Simulation summary

Crystal  Space group  Method  Remark  Result
AgCuMgSiTe4  I-4  r²SCAN  without LO-TO splitting  highest phonon wavenumber at q = 0 (without LO–TO splitting) 348 cm^-1
YSc2S3  P-3m1  HSE  -  elastic tensor component C33 145.9 GPa; elastic tensor component C44 86.22 GPa; isotropic Poisson ratio (VRH) 0.282; aggregate compressional wave velocity VP 6.587 km/s; shear sound speed (polycrystalline) 3.628 km/s; elastic-constant Debye temperature TD 454.8 K
YRu2Ga2C  P4/mmm  HSE  without LO-TO splitting  highest phonon wavenumber at q = 0 (without LO–TO splitting) 494 cm^-1
Ti2S  P-3m1  HSE  doubtful  average Fermi velocity 2.742 10⁵ m/s
CuInBi  P63mc  MS-B86bl  -  atomic volume 23.7 Å^3/atom
K2TlPO4  Imm2  r²SCAN  doubtful  CBM effective mass 1.13 m0
YLaAl2O6  R-3  HSE  -  calculated bandgap energy 5.59 eV
ordered Ba0.5Sr0.5Se0.5Te0.5  R3m  AFQMC  -  cohesive energy (E_coh) 4.331 eV atom⁻¹